First-principles data

Q: What does ωB97M-V//ωB97X-D3(BJ) give for the gas-phase dissociation GeCl(OH)⁺ → Ge(OH) + Cl⁺ (remark: not checked against measurements)?
A: The dissociation energy at 0 K is 7.29 eV.

Q: What does HSE06 (partly with r2SCAN force constants) + T-matrix and Boltzmann transport give for Mg on C's site in 3C-SiC (F-43m) (charge +4, Mg relaxed off the site, like an interstitial beside a vacancy, no free-carrier scattering, 1e20 defects/cm³) (remark: the same calculation in r2SCAN missed its lab check on dopants that give free carriers; the defect's scattering is probably a little low; may not be converged in the phonon mesh; from a small supercell, whose images affect the defect strongly)?
A: The lattice thermal conductivity at 200 K is 244 W/(m K), the lattice thermal conductivity at 400 K is 148 W/(m K) and the lattice thermal conductivity at 600 K is 111 W/(m K).

Task: estimate the r2SCAN+rVV10 result for a loss peak (mostly the N-H stretch of weakly hydrogen-bonded NH bonded to three Al) in the infrared difference spectrum (after less before, reacting groups only, field normal to the surface, 20 cm-1 line width) of the step N-H* + HfCl4 → N-HfCl3* + HCl on AlN(101̄0) with all Al on-top sites singly occupied by NH₂ and all N on-top sites by H (computational cell 0.9 nm² in area) (remark: noisy force constants; the product may have lower forms).
Answer: harmonic wavenumber 3291 cm-1

Task: estimate the r²SCAN result for an O atom (bonded to 3 Ga at 1.84 to 1.93 Å) (the higher in coupling of 2 such) in amorphous In-Ga-Zn oxide (In:Ga:Zn = 1:2:1) (defect-free, quenched sample 3) (remark: such values missed their lab check; a learned potential made the glass).
Answer: quadrupole coupling C_Q of ¹⁷O 5.90 MHz and field-gradient asymmetry η 0.45

Q: What does detailed balance with unit sticking on RPBE//rev-vdW-DF2 give for CH₃CCC(CH₃)O adsorbed on the Al-terminated RuAl(100) surface (remark: the same calculation in rev-vdW-DF2 missed its lab check on binding energies)?
A: The log10 of the desorption rate constant in s⁻¹ (200 °C) is -0.6, the log10 of the desorption rate constant in s⁻¹ (300 °C) is 2.9 and the log10 of the desorption rate constant in s⁻¹ (400 °C) is 5.2.

Q: What does optB86b-vdW on r2SCAN geometries give for vacancy-mediated migration of tin in titanium trialuminide (TiAl₃) (I4/mmm) (replacing aluminum, with an aluminum-site vacancy as its partner) (remark: not checked against measurements)?
A: The solute-vacancy binding energy (positive if they attract) is 0.26 eV.

Q: What does ωB97M-V//r2SCAN+rVV10 with a CCSD(T) cluster correction give for the etch step (*Si)2(*SiH)SiF + HF(g) → (*Si)2SiF2 + *SiH2 (HF breaking the Si-Si dimer bond) on Si(100)-(2×1):H with one H on each dimer atom (periodic surface cell, 1.18 nm² in area) (remark: not checked against measurements)?
A: The adsorption energy before reaction (negative if bound) is -0.35 eV and the reaction energy (from the separated reactants to the product) is -1.57 eV.

Q: What does r2SCAN ΔSCF on r2SCAN+rVV10 geometries give for an O atom (bonded to Mo, and to Ga of the surface) of intact adsorbed MoO2Cl2 on bare amorphous InGaZnO4 (coverage 0.86 per nm²) (remark: not checked against measurements; one small patch, and a learned potential made the glass; partly dissociated, with a bond stretched by over 18%; at best metastable, as a reacted form is lower; less sure, as electrons probably drifted into a level that the hole pulls down)?
A: The core-level O 1s binding-energy shift (relative to O bonded to Mo in gaseous MoO2Cl2) is -1.21 eV and the final-state (screening) part of the O 1s shift (relative to O bonded to Mo in gaseous MoO2Cl2) is -1.51 eV.

Q: What does LC-ωPBE-D3(BJ)/SMD//B3LYP-D4 give for the aqueous Ge(OH)₂F-OGe(OH)₃ + F⁻ reaction (Ge–O cleavage, GeO₂ cluster model) (microsolvated by 3 extra waters, 1 mol/L etchant, associative route) (remark: this method missed its lab check)?
A: The Gibbs energy of the reactant complex relative to the separated reactants (25 °C) is 5.1 kJ/mol, the Gibbs energy of the first transition state relative to the separated reactants (Ge-F forms, 25 °C) is 16.2 kJ/mol, the Gibbs energy of the first intermediate relative to the separated reactants (adduct, 25 °C) is -18.6 kJ/mol, the Gibbs energy of the second transition state relative to the separated reactants (Ge-O forms, 25 °C) is 12.8 kJ/mol, the Gibbs energy of the second intermediate relative to the separated reactants (adduct, 25 °C) is 1.8 kJ/mol and the Gibbs energy of the third transition state relative to the separated reactants (2 H transfers, 25 °C) is 32.2 kJ/mol.

Q: What does HSE06-D3(BJ)//r2SCAN+rVV10 give for the reaction S-H* + SiMe3(NMe2) → S-SiMe3* + HNMe2 (first ligand exchange) on zinc-blende ZnS(110), with one H2S for each top Zn, a third of them split into SH and H (1.22 nm² cell) (remark: r2SCAN+rVV10 missed its lab check on barriers; a barrierless path may exist; a higher saddle may lie on the way; a lower path may exist; the reference surface relaxed to a lower form; the saddle covers only a later part of the step)?
A: The activation barrier (from the start of the path) is 2.88 eV, the transition-state energy (relative to the separated reactants) is 1.87 eV, the reverse barrier (from the adsorbed products) is 1.10 eV and the overall barrier (largest rise from any state to a later one, desorption included) is 2.88 eV.

Task: estimate the optB88-vdW//rev-vdW-DF2 result for the bond-breaking step that turns adsorbed AlFI into adsorbed AlF plus iodine adatom on Al/Rh-terminated RhAl(110) (remark: the same calculation in rev-vdW-DF2 missed its lab check; a pose with a barely broken bond is lower; DFT didn't follow the whole path).
Answer: activation barrier from the adsorbed reactant 0.03 eV

Q: What does PBE0-D3(BJ)//ωB97X-D3(BJ) give for the gas-phase ligand exchange Cu(Me-amd) + Si2H6 → CuH + CH3NC(CH3)N(CH3)SiH2SiH3 (Me-amd: N,N'-dimethylacetamidinate) (remark: not checked against measurements)?
A: The reaction enthalpy at 298 K is -13.0 kJ/mol.

Q: What does optB88-vdW//rev-vdW-DF2 give for the reaction CCCHCC* → CHCC* + C2* on Al-terminated θ-CuAl2(001) (remark: the same calculation in rev-vdW-DF2 missed its lab check)?
A: The activation barrier from the adsorbed reactant is 0.67 eV.

Task: estimate the HSE result for copper incorporated on the hafnium sublattice in HZO (HfZrO₄) (Pc) (total magnetization (μB): 4 for q = +1, 3 for q = 0) (remark: one charge is never the lowest (negative U); the same atoms are lower as another defect; the spin is unsure; such values missed their lab check).
Answer: effective phonon energy (charge +1, along the +1/0 configuration coordinate) 27 meV, relaxation energy (charge 0, from the geometry of charge +1) 0.94 eV, Huang Rhys factor (charge 0, from the geometry of charge +1) 27, effective phonon energy (charge 0, along the +1/0 configuration coordinate) 28 meV and emission width at 0 K (electron capture at charge +1) 0.46 eV

Task: estimate the r2SCAN with semicore states result for a Ga atom (bonded to 4 O at 1.82 to 1.87 Å) (the higher in coupling of 2 such) in amorphous Ga-Zn-O with Ga:Zn = 2:1 (defect-free, melt-quenched sample 1) (remark: such values missed their lab check; a learned potential made the glass).
Answer: quadrupole coupling C_Q of ⁷¹Ga 18.8 MHz

Q: What does optB88-vdW//r2SCAN+rVV10 give for the reaction [C4H4N]* + Hf(NMe2)4 → NMe2* + [C4H4N]Hf(NMe2)3 (Hf(NMe2)4 = tetrakis(dimethylamido)hafnium) at a full inhibitor layer of pyrrole (bound by pyrrole + OH* → C4H4N* + H2O; 3.3 per nm²) on amorphous HfO2 with 6.7 OH per nm² (1.19 nm² cell) (remark: not checked against measurements; one patch of a glass that a learned potential made; other bonds change too)?
A: The reaction energy (from the separated reactants to the separated products) is 0.14 eV.

Task: estimate the rev-vdW-DF2//r2SCAN+rVV10 result for the reaction O-Hf(C5H5)(NMe2)2* + H → O-Hf(C5H5)(NMe2)* + HNMe2 (ligand's removal by a hydrogen atom; following O-H* + HfCp(NMe2)3 → O-Hf(C5H5)(NMe2)2* + HNMe2; the grafted Hf is bonded to one O of the surface) on α-cristobalite SiO2(101) with 4.9 single silanols per nm² (1.63 nm² cell) (remark: not checked against measurements).
Answer: transition-state energy (relative to the separated reactants) -0.43 eV

Q: What does scalar-relativistic r2SCAN give for an isolated pair of neutral Be and Zn atoms (lowest electronic state found)?
A: The highest occupied orbital energy (0.1 Å apart) is -6.41 eV, the highest occupied orbital energy (0.125 Å apart) is -6.42 eV, the highest occupied orbital energy (0.15 Å apart) is -6.50 eV, the highest occupied orbital energy (0.2 Å apart) is -6.66 eV, the highest occupied orbital energy (0.25 Å apart) is -6.55 eV and the highest occupied orbital energy (0.3 Å apart) is -6.53 eV.

Q: What does B3LYP-D4/C-PCM with 12 explicit outer waters give for the C₄H₅O₅⁻ anion in water (singlet, closed by a hydrogen bond from an acidic OH to another of its oxygens, protonated at alcohol O and carboxyl O; ligand, in any protonation state: L-malate)?
A: The mean number of hydrogen bonds donated to the outer waters is 0.3 and the mean number of hydrogen bonds accepted from the outer waters is 6.7.

Task: estimate the ωB97M-V//ωB97X-D3(BJ) result for the gas-phase silylation reaction ZnCl₂ + SiH₄ → Zn(SiH₃)Cl + HCl (remark: not checked against measurements).
Answer: reaction enthalpy at 298 K 83.9 kJ/mol, Gibbs energy of reaction at 100 °C and 1 bar 77.7 kJ/mol, Gibbs energy of reaction at 200 °C and 1 bar 76.0 kJ/mol, Gibbs energy of reaction at 300 °C and 1 bar 74.2 kJ/mol and Gibbs energy of reaction at 400 °C and 1 bar 72.3 kJ/mol

Q: What does r2SCAN+rVV10 give for the reaction NMe2* → NMe* + CH3* (ligand's decomposition on a metal; following HNMe2 → NMe2* + H) on adsorbate-free Mo(110) (slab model with a 1.12 nm² lateral cell)?
A: The Bader charge of the reacting C atom at the transition state is -0.12 e and the Bader charge of the reacting N atom at the transition state is -1.14 e.

Q: What does r2SCAN + one-dimensional multiphonon theory with HSE06 coupling give for tantalum incorporated on the gallium sublattice in wurtzite gallium nitride (total magnetization (μB): 0 for q = +2, 1 for q = +1) (remark: one charge would lose its carrier to a band; from an extrapolated curve; other routes probably dominate; such values missed their lab check badly, and real capture can be far faster)?
A: The direct multiphonon capture cross-section at 300 K (electron capture at charge +2) is 5.2e-18 cm².

Q: What does detailed balance with unit sticking on r2SCAN+rVV10//rev-vdW-DF2 give for CH₂NH on the mixed nickel/silicon-terminated NiSi (111) surface (remark: the same calculation in rev-vdW-DF2 missed its lab check on binding energies)?
A: The log10 of the desorption rate constant in s⁻¹ (200 °C) is -10.5, the log10 of the desorption rate constant in s⁻¹ (300 °C) is -5.5 and the log10 of the desorption rate constant in s⁻¹ (400 °C) is -2.0.

Q: What does r2SCAN + T-matrix and Boltzmann transport give for oxygen incorporated on the antimony sublattice in aluminum antimonide (AlSb) (F4̄3m) (q = -1, O relaxed off-site, no electron–phonon scattering) (remark: this method missed its lab check on dopants that give free carriers; the defect's scattering is probably a little low; rough, as it's largely extrapolated to long waves)?
A: The lattice thermal conductivity at 300 K (1e21 defects/cm³) is 2.99 W/(m K).

Q: What does ωB97M-V//ωB97X-D3(BJ) give for the gas-phase dissociative ionization e⁻ + NbF4(NCO) → NbF4 + NCO⁺ + 2 e⁻ (remark: not checked against measurements)?
A: The thermochemical threshold energy at 0 K is 15.40 eV.

Q: What does rev-vdW-DF2 give for Al(C₂H₅)₂ on the mixed aluminum/scandium-terminated Al₃Sc (111) surface?
A: The shortest bond from adsorbate Al to surface Al is 2.68 Å, the shortest bond from adsorbate Al to surface Sc is 2.83 Å, the shortest bond from adsorbate C to surface Sc is 2.72 Å, the shortest bond from adsorbate H to surface Sc is 2.27 Å, the longest Al-C bond length within the adsorbate is 2.03 Å and the C-C bond length within the adsorbate is 1.54 Å.

Task: estimate the r2SCAN on HSE06 geometries result for gallium incorporated on the titanium sublattice in rutile (titanium dioxide) (charge +1, spin 1, about Cs symmetry, nucleus: O with 3 Ti at 1.93 to 2.00 Å, 2.75 Å from the atom with the most spin, mean of 4 alike) (remark: in a test radical the isotropic part was over 25% off the all-electron value).
Answer: isotropic ¹⁷O hyperfine coupling a -2.18 MHz and axial ¹⁷O hyperfine coupling b (A∥ = a + 2b) -2.37 MHz

Q: What does PBEsol on r2SCAN geometries give for Si substituting for N at the (111) coherent twin boundary in boron nitride (BN) (F4̄3m) (rotational twin, charge state -1) (remark: not checked against measurements)?
A: The segregation energy (on the site nearest the fault plane, negative if bound, from the side of the polar fault on which the guest's energy is lower) is -0.094 eV and the segregation energy (on the lowest site near the fault, negative if bound, from the side of the polar fault on which the guest's energy is lower) is -0.110 eV.

Task: estimate the ωB97M-V//ωB97X-D3(BJ) result for the InCl₃⁻ + PH₃ dissociation channel of gas-phase InCl₃(PH₃)⁻ (a loose complex of fragments) (remark: not checked against measurements).
Answer: dissociation energy at 0 K 0.13 eV

Q: What does rev-vdW-DF2 give for CH3CH2CHC adsorbed on Si-terminated ZrSi2(021) (axes c < a < b)?
A: The net Bader charge on the adsorbate is -1.28 e, the work function change on adsorption (one adsorbate per 0.92 nm²) is -0.52 eV and the highest harmonic wavenumber of the adsorbate is 3011 cm-1.

Q: What does r2SCAN+rVV10 give for the ligand transfer F* + Si(CH3)4 → CH3* + SiF(CH3)3, which hands CH3 to a top La atom (originally bonded to 9 F) on (0001)-oriented LaF₃ surface (periodic surface cell, 1.33 nm² in area) (remark: not checked against measurements; includes a rearrangement after desorption; other bonds change too)?
A: The desorption energy of the gaseous product is 0.04 eV.

Q: What does PBEsol on HSE06 geometries give for gallium incorporated on the tin sublattice in rutile tin dioxide (P4₂/mnm) (charge +1, spin 1, about C2v symmetry, nucleus: Sn with 6 O at 2.02 to 2.19 Å, 2.19 Å from the atom with the most spin, mean of 2 alike) (remark: not a gapped ground state in this method)?
A: The net spin on the atom (in its Voronoi cell) is -0.006 electrons.